Simulation summary

Q: What does SevenNet-l3i5 (machine-learned potential) give for Ag8S3O in F-43m (remark: doubtful: the cell and its end members may not have kept one structure)?
A: The energy of mixing ΔE_mix (reference states: Ag₂O and Ag₂S, both in space group Pn3̄m) is 47.09 meV per atom.